Simulation summary

With r2SCAN with HSE06 band edges, we obtain for a TaC/GaP(110) Schottky junction (remark: this method failed a lab check: a barrier's change between two contacts on one III–V crystal; this method failed a lab check: a barrier's change between two nitrides or other such compounds on Si or Ge) an electron barrier of 0.829 eV and a hole barrier of 1.40 eV.

Calculations on Fm-3m VN(100) on Fd-3m MgAl2O4(100) with r2SCAN+rVV10 with HSE06 band edges (remark: this method failed a lab check: a barrier's change between two metals on one substrate) yield an electron barrier of 3.22 eV and a hole barrier of 4.05 eV.